DFT results

Bi₂ZnTiO₆ (space group Cm) was studied in r2SCAN+rVV10, where its G equals 38 GPa and its E equals 97 GPa.

Hg₃BeS₄ (space group Pmn2₁) was studied in r2SCAN+rVV10, where its G equals 21 GPa and its E equals 58 GPa.